## CuMgO2 (P21/m)
DFT-r2SCAN results
net magnetic moment: 0.00 μB/atom

## LaMnO3 (Pnma)
r2SCAN+U results
net magnetic moment: 0.80 μB/atom

## Pt2Sc3Y2 (#12)
DFT-r2SCAN results
net magnetic moment: 0.28 μB/atom

## ScCo4In (F-43m)
DFT-r2SCAN results
net magnetic moment: 1.07 μB/atom

## CsRb2PuI8 (P2/m)
r2SCAN+rVV10 results
net magnetic moment: 0.00 μB/atom

## CoNb3Se6 (P6322)
DFT-r2SCAN results
net magnetic moment: 0.00 μB/atom

## FrCeCdSe3 (Cmcm)
r2SCAN+rVV10 results
net magnetic moment: 0.00 μB/atom

## C14H13CoNO7 (#2)
r2SCAN+rVV10 results
net magnetic moment: 0.08 μB/atom

## CoO6RbTe (#149)
r2SCAN+U results
net magnetic moment: 0.22 μB/atom

## Mn3O6Te (#148)
r2SCAN+U results
net magnetic moment: 0.00 μB/atom

## K3MgNi2F9 (P-3m1)
r2SCAN+U results
net magnetic moment: 0.00 μB/atom

## Mn3Ni3O16Te2 (#8)
r2SCAN+U results
net magnetic moment: 0.38 μB/atom

## Au4Mn2Pd3 (#12)
DFT-r2SCAN results
net magnetic moment: 0.00 μB/atom

## CaCu2Ge2Sr (#164)
DFT-r2SCAN results
net magnetic moment: 0.07 μB/atom

## Co2Te3 (R-3c)
DFT-r2SCAN results
net magnetic moment: 0.39 μB/atom

## La3Zn (P4/mmm)
DFT-r2SCAN results
net magnetic moment: 0.00 μB/atom